First-principles data

1. Y$_3$Co$_7$Au$_2$ [#166]: MACE-MPA-0 (machine-learned potential) formation energy -0.21 eV/atom
2. Sr$_2$AgAuO$_4$ [#12]: M06-HF theoretical band gap 8.80 eV
3. Pu$_2$O$_2$S (plutonium(III) oxysulfide) [#164], +1.6% uniaxial strain along [0001]: HSE12s largest spin moment on one atom 4.449 μB, energy relative to the unstrained cell 2.067 meV/atom, uniaxial stress, positive in tension 2.224 GPa
4. LiFeBr$_2$I$_2$ [#5], -0.75% biaxial strain in the (001) plane: DFT-HSE06 mean electron effective mass 7.54 m_e
5. Cd$_2$Mg$_3$Se$_5$ [#119]: DFT-r2SCAN formation energy -1.18 eV/atom
6. NaHCl$_2$ [#58], +4.5% uniaxial strain along [010]: DFT (LDA) theoretical smallest direct gap 5.103 eV
7. Cu$_2$ZnGeSTe$_3$ [#8]: BLYP density of states within about 0.2 eV of the Fermi level 0.071 states/eV per atom
8. In4Al3P6Sb [R3m]: SOGGA formation energy -0.21 eV/atom
9. ZrCu$_6$Al [#123], on the lattice of ZrPt6Al: DFT-r2SCAN bulk modulus 64 GPa
10. SrAs$_2$Se$_3$S [#1], P1 order with 36% unlike pairs: MN15 theoretical band gap 3.17 eV
11. CaBF5 [Pmn21]: HSE12 onset of strong absorption (10 per μm) 11.19 eV, reflectance at 589 nm 2.760 %, refractive index at 589 nm 1.398, extinction coefficient at 589 nm 0.000, refractive index at 193 nm 1.447, extinction coefficient at 193 nm 0.000
12. γ′-TiCo$_3$: v2-sregTM net magnetic moment 0.70 μB/atom
13. NiAuSb$_4$ [#123]: PET-OMat-S (machine-learned potential) elastic constant C11 75.56 GPa, elastic constant C12 79.17 GPa, elastic constant C13 63.07 GPa, elastic constant C33 97.12 GPa, elastic constant C44 -4.89 GPa
14. rutile TaO2 [P42/mnm]: rev-vdW-DF2 density of states within about 0.2 eV of the Fermi level 0.410 states/eV per atom
15. Ga$_4$C$_3$ [#166]: DFT-r2SCAN formation energy 0.42 eV/atom
16. TaReGe [#189]: DFT-PBEsol density of states within about 0.2 eV of the Fermi level 0.538 states/eV per atom